Computed values

HSE06 on r2SCAN geometries run on amorphous InGaZnO4 (a-InGaZnO4), O atom (bonded to 1 In, 2 Ga and 1 Zn; to 1 In and 2 Ga without the defect; 3.45 Å from the defect) at an O vacancy (charge +2; the missing O was bonded to 2 In and 2 Zn; nearest metals Zn at 2.1 Å, In at 2.3 Å, In at 2.4 Å, Zn at 2.6 Å and Ga at 3.2 Å) (remark: such values missed their lab check; a learned potential made the glass) finished: ¹⁷O QCC (C_Q) = -3.16 MHz
scalar-relativistic PBE0 run on an isolated pair of neutral Cl and Se atoms, lowest electronic state found, head-on collision, by centre-of-mass energy (remark: not checked against measurements) finished: minimum approach distance at an energy of 1 eV = 1.674 Å, minimum approach distance at an energy of 3 eV = 1.607 Å, minimum approach distance at an energy of 10 eV = 1.463 Å, minimum approach distance at an energy of 30 eV = 1.271 Å, minimum approach distance at an energy of 100 eV = 1.009 Å, minimum approach distance at an energy of 300 eV = 0.748 Å
ωB97M-V/SMD//B3LYP-D4 run on Ta-O bond breaking by F⁻(aq) in Ta2O5 modeled as a TaO(OH)2-OTaO(OH)2 cluster, 3 additional explicit waters, etchant concentration 1 mol/L, via initial coordination of the entering group to the metal (remark: this method missed its lab check; includes the metal's uptake of water; the metal may hold too few waters; forms with a further bridge, which can be much lower, were left out) finished: ΔE_elec of the reactant complex vs. separated reactants = -146.8 kJ mol⁻¹, electronic energy of the first transition state (Ta-F bond formation) relative to the separated reactants = -142.9 kJ mol⁻¹, reaction intermediate electronic energy (bond not yet cleaved, incoming non-water group coordinated to the metal, zero at infinitely separated reactants) = -184.8 kJ mol⁻¹, ΔE_elec of the Ta–O bond-breaking transition state TS2 vs. separated reactants = -118.2 kJ mol⁻¹, electronic energy of the post-reaction complex with respect to the separated reactants = -150.5 kJ mol⁻¹
RPBE//rev-vdW-DF2 run on the reaction C2H4* + O* → CH2CH* + OH* on Co(0001) finished: ETS − EIS, with the reactants adsorbed separately as the initial state = 1.22 eV
ωB97M-V//ωB97X-D3(BJ) run on gas-phase dissociation SnMe2(SiH3)⁺ → SnMe(SiH3) + CH3⁺ (remark: not checked against measurements) finished: dissociation energy D_0 = 5.14 eV
PBE0-D3(BJ)//ωB97X-D3(BJ) run on gas-phase dissociative ionization e⁻ + Y(tBu)Cl2 → YCl2⁺ + tBu + 2 e⁻ (remark: not checked against measurements) finished: minimum energy thermochemically required for the reaction at 0 K = 8.97 eV
PBE0-D3(BJ)//ωB97X-D3(BJ) run on the gas-phase dissociative ionization e⁻ + RuEt(CO)2 → Ru(CO)2 + C2H5⁺ + 2 e⁻ (remark: not checked against measurements) finished: minimum energy thermochemically required for the reaction at 0 K = 10.71 eV
harmonic transition-state theory on r2SCAN+rVV10//rev-vdW-DF2 run on Langmuir–Hinshelwood step Al(CH3)2* + WF6* → Al(CH3)2F* + WF5* on W(110) (remark: the same calculation in rev-vdW-DF2 missed its lab check on barriers; an adsorbed state has a lower form, perhaps behind a barrier; only an estimate, as no saddle converged) finished: log10 of the forward rate constant in site⁻¹ s⁻¹ at 200 °C and unit coverages = 12.0, log10 of the forward rate constant in site⁻¹ s⁻¹ at 300 °C and unit coverages = 11.8, log10 of the forward rate constant in site⁻¹ s⁻¹ at 400 °C and unit coverages = 11.7